Computed values

PET-MAD-S 1.6 (machine-learned potential) run on HgSnSTe (P4/mmm, #123) finished: frequency of the lowest Γ-point optical mode (negative values denote imaginary frequencies) = -151.1 cm-1
SevenNet-0 (machine-learned potential) run on BeCu3Te4 (P-43m) finished: frequency of the lowest Γ-point optical mode (negative values denote imaginary frequencies) = 31.14 cm-1
DFT-PBEsol run on Sb2O3 (Pccn), -2.25% uniaxial strain along [001], other dimensions held finished: frequency of the lowest Γ-point optical mode (negative values denote imaginary frequencies) = 32.18 cm-1, average high-frequency dielectric constant = 5.843, n_avg (long-wavelength limit, mean over directions) = 2.417; vs experiment: unstrained Sb2O3 (orthorhombic, Pccn): refractive index = 2.35 (at 589 nm)
MACE-MPA-0 (machine-learned potential) run on IrNi3Cu3 (I4mm, #107) finished: frequency of the lowest Γ-point optical mode (negative values denote imaginary frequencies) = 64.62 cm-1
DFT-PBEsol run on BeZn3TeS3 (Amm2) finished: frequency of the lowest Γ-point optical mode (negative values denote imaginary frequencies) = 62.98 cm-1, average high-frequency dielectric constant = 6.613, onset energy of strong light absorption (abs. coeff. 10/μm) = 3.276 eV, reflectivity R(λ = 589 nm) = 23.33 %, refractive index at a wavelength of 589 nm = 2.867, imaginary refractive index (589 nm) = 0.070
PET-OMat-S (machine-learned potential) run on FeGaAl (I4mm, #107) finished: frequency of the lowest Γ-point optical mode (negative values denote imaginary frequencies) = 198.3 cm-1
PET-OMAD-S (machine-learned potential) run on Zr2MoC2 (P4/mbm, #127) finished: frequency of the lowest Γ-point optical mode (negative values denote imaginary frequencies) = 135.5 cm-1
DFT-PBEsol run on Ir2Rh4Al3Sn3 (Pmmm) finished: frequency of the lowest Γ-point optical mode (negative values denote imaginary frequencies) = 63.61 cm-1